GGA-PBEsol run on wurtzite ZnO with Al on 8.33% of the cation sites and compensating vacancies on 4.17% of the cation sites, stress-free, one quasi-random Zn42Al4O48 cell (remark: not checked against measurements) finished: static dielectric constant perpendicular to c at fixed strain = 9.43, κ33 (static, fixed strain) = 10.51
PBEsol on r²SCAN geometries run on MoSi2 [I4/mmm], Al migration by the vacancy mechanism, on Si's site, paired with a vacancy of Si (remark: the same calculation in r2SCAN missed its lab check; may not be converged with the cell's size) finished: activation energy of diffusion at a fixed vacancy concentration = 0.71 eV
r²SCAN on HSE06 geometries run on rutile tin(IV) oxide, Mg substitutional on Sn (Mg_Sn), charge +1, spin 3/2, about Cs symmetry, nucleus: Mg with 6 O at 1.96 to 2.22 Å, part of the defect, 2.18 Å from the atom with the most spin (remark: a lower, rearranged state exists; the ground state is unsure; the isotropic part lacks core polarization) finished: ²⁵Mg isotropic hyperfine coupling constant = 1.65 MHz, magnesium-25 anisotropic HFCC b defined by A∥ = a_iso + 2b = 0.04 MHz
r²SCAN+rVV10 run on single Cu adatom on Cu(111) with 25% of the surface-layer atoms replaced by Ta (remark: this method missed its lab check on metal adatoms; the added element's arrangement is assumed) finished: adatom adsorption energy, E_ads = E(slab+atom) − E(slab) − E(atom) = -3.375 eV
ωB97X-D3(BJ) run on gaseous ZrF4(PH3)⁻, doublet, anion of: tetrafluoro(phosphine)zirconium finished: Hirshfeld spin population of the coordinated phosphine = 0.42
HSE run on V_O near an interface of HfO2/SiO2/Si(001), 0.1 Å into the amorphous HfO2 from interface 2, the first interface of SiO2 with HfO2, at a site bonded to 2 Hf + 1 Si (remark: one site in one model; the defect moves or rebonds away from this site) finished: net spin magnetic moment in charge state +1 = 1 μB, shortest Si-Hf internuclear distance across the vacancy with the defect in charge state +1 = 3.37 Å, Hirshfeld spin on the main spin-bearing atom, Hf, q = +1 = 0.40 μB
r²SCAN run on Ni3Sb [Pmmn], with the a axis shorter than b (remark: not checked against measurements) finished: area fraction of open FS sheets = 85 %, contribution of closed hole sheets to the total Fermi surface area = 16 %
LC-ωPBE-D3(BJ)/SMD//B3LYP-D4 run on the aqueous cleavage of the Ge-N bond of Ge(OH)3-NH2 (a cluster model of the oxidised surface of a nitride of Ge) by acid hydrolysis with H3O⁺, 3 further explicit waters, etchant at 1 mol/L, associative path (remark: this method missed its lab check; in ωB97M-V/SMD it lies below a neighboring minimum, so is no barrier from that side) finished: TS2 free energy referenced to the free reactants (H-transfer step, T = 25 °C) = -10.7 kJ mol⁻¹
optB88-vdW//rev-vdW-DF2 run on SiBrCl3* dissociation into SiCl3* and Br* on the Si-terminated C49-TiSi2(021) surface (a < c < b) (remark: the same calculation in rev-vdW-DF2 missed its lab check; the saddle is mainly another motion than the bond's breaking) finished: activation energy (Ea) relative to the adsorbed reactant state = 0.54 eV, energy of the activated complex relative to the reactant in the gas phase = 0.04 eV
PBE0-D3(BJ) run on gaseous CaMe2 finished: total dipole moment = 4.92 D, ε_HOMO = -5.28 eV, computed ε_LUMO − ε_HOMO = 3.71 eV, ZPVE = 170.6 kJ mol⁻¹, S°(298 K) = 336 J/(mol K), harmonic ν̃ of the most intense IR band = 3053 cm-1
r²SCAN+rVV10 run on P21/c monoclinic phase of ZrO2 with Ga dopants on 6.25% of cation sites and Nb co-dopants on 6.25%, zero stress, one Zr28Ga2Nb2O64 special quasirandom structure (SQS) (remark: not checked against measurements) finished: energy relative to the polar orthorhombic Pca2_1 phase = -29.9 meV per formula unit
ωB97M-V//ωB97X-D3(BJ) run on gas-phase dissociation Ru(acac)(cod) → Ru(acac) + cod, acac: acetylacetonato, cod: 1,5-cyclooctadiene (remark: not checked against measurements; a ground state's spin is unsure) finished: 0 K bond dissociation energy = 3.69 eV
LC-ωPBE-D3(BJ)/SMD//B3LYP-D4 run on aqueous cleavage of the Si-O bond of Si(OSiH3)2(SiH3)-OSiH3 (a cluster model of silicon's native oxide) by water, associative mechanism, in pure water, 3 extra water molecules treated explicitly (remark: this method missed its lab check; the change with temperature is unreliable) finished: log10 of the per-bond transition state theory rate in s⁻¹ at 80 °C in pure H2O = -2.9, log10 of the per-bond transition state theory rate in s⁻¹ at 160 °C in pure H2O = -2.0
RPBE run on diffusion of the Rh self-interstitial along the coincidence interface of RhAl(110) with O-terminated α-quartz SiO2(0001), 10:6 surface unit cells, twist angle 0°, in-plane strain in SiO2 of 0.9% and -1.1% (remark: the same calculation in r2SCAN missed its lab check; an idealized interface; metastable, as the host can rebuild around the defect) finished: diffusion barrier along [001] = 3.13 eV
transition-state theory on rev-vdW-DF2//r²SCAN+rVV10 run on amorphous SiO2 with 4.1 OH per nm², reaction toluidine → C7H8N* + H* (by N-H scission, opening one of the surface's Si-O bonds; toluidine = p-toluidine), 1.45 nm² cell, gas at 10 Pa (remark: this method missed its lab check on sticking probabilities; one patch of a glass that a learned potential made; the product can fall back, so it assumes a further step that takes 1 s; the slab has a lower form; with estimated vibrations) finished: lg(r_net / s⁻¹) per site, competing pathways excluded, T = 150 °C = -11.9, lg(r_net / s⁻¹) per site, competing pathways excluded, T = 250 °C = -12.5, lg(r_net / s⁻¹) per site, competing pathways excluded, T = 350 °C = -13.0, lg(r_net / s⁻¹) per site, competing pathways excluded, T = 450 °C = -13.3
r²SCAN on r²SCAN+rVV10 geometries run on bare Ir(111), Cl atom (bonded to Mo, and to Ir of the surface; Cl-Mo 2.57 Å, Cl-surface Ir 2.39 Å; one of 2 alike) of intact adsorbed MoCl5, coverage 0.98 per nm² (remark: may be in another magnetic state) finished: atoms-in-molecules (AIM) charge on Cl in the ground state = -0.42 e, Cl Bader charge (core-hole state, incl. hole charge) = 0.02 e, Bader electron gain ΔN of the adsorbate in response to core ionization (overestimates the transferred charge) = 0.72
RPBE//rev-vdW-DF2 run on Co(Me-amd)2 adsorbed on Al/Co-terminated CoAl(110), Me-amd: N,N'-dimethylacetamidinate (remark: the same calculation in rev-vdW-DF2 missed its lab check) finished: adsorption energy E_ads (negative = bound) = -0.70 eV, formation energy relative to Co(s), CH4(g), NH3(g) and H2(g) = 11.54 eV
RPBE run on interstitial B at the Σ11 (113)[1-10] symmetric tilt grain boundary in L12 Al3Sc, one solute atom per 1.11 nm² (remark: not checked against measurements) finished: segregation energy of the most favorable segregation site, with respect to an interstitial site in bulk Al3Sc (negative for binding) = -1.29 eV
B3LYP-D4/C-PCM run on the second transition state in the aqueous cleavage of the Sn-O bond of Sn(OH)3-OSn(OH)3 (a cluster model of SnO2) by two HF, 3 further explicit waters, etchant at 1 mol/L, its parts already together, a path on which the metal first binds the new group; at this point: Sn-F forms and H transfer finished: Sn(central)–O(leaving) bond length = 2.128 Å, magnitude of the imaginary wavenumber = 64 cm-1, incipient Sn–F bond length = 3.023 Å, angle between the incoming and leaving groups at the reaction center = 73 degrees
ωB97M-V//ωB97X-D3(BJ) run on the gas-phase dissociative electron attachment e⁻ + InF(NH2)2 → In(NH2)2 + F⁻ (remark: not checked against measurements) finished: reaction threshold energy from thermochemistry at 0 K = 1.58 eV
RPBE//rev-vdW-DF2 run on AlF* + * → Al* + F* on Rh(211), with * a surface site finished: activation energy (Ea) relative to the adsorbed reactant state = 1.79 eV, energy of the activated complex relative to the reactant in the gas phase = -1.61 eV
PBEsol on r²SCAN+rVV10 geometries run on BaTiO3(001) thin-film capacitor (polar tetragonal P4mm phase) with Ir-terminated IrAl(001) electrodes at zero bias (short circuit), tFE = 17 cation layers, BaO-terminated, IrAl (CsCl type) strained to the FE lattice, sharp interfaces, single domain (remark: the same calculation in HSE06 missed its lab check; the electrode is strained by up to 6.2%; carriers spilled into the film in r2SCAN+rVV10, so barriers and fields reflect a pinned band edge, not the interface) finished: electron Schottky barrier height with polarization pointing away from the interface = -0.32 eV, n-type Schottky barrier with polarisation pointing towards the interface = 0.54 eV, p-type SBH (polarization away from the interface) = 2.16 eV, hole SBH at the interface on the head side of the polarization vector = 1.31 eV
HSE06-D3//r²SCAN+rVV10 run on atomic H adsorbed on fluorinated hexagonal La2O3(0001), with 15.0 F per nm², adsorbate surface density 0.83 × 10¹⁸ m⁻² (remark: not checked against measurements; one of several forms of this termination; the surface is metastable, as it has a lower form) finished: adsorption energy (negative if bound) = -0.76 eV, adsorption energy relative to ½ H2 = 1.51 eV
scalar-relativistic r²SCAN run on neutral Li atom interacting with a neutral Nb atom in vacuum, lowest electronic state found, classical scattering, repulsive part of the potential, vs. center-of-mass energy (remark: not checked against measurements) finished: diffusion cross section at 100 eV = 2.00 Å², diffusion cross section at 300 eV = 1.03 Å², diffusion cross section at 1000 eV = 0.438 Å², diffusion cross section at 3000 eV = 0.163 Å²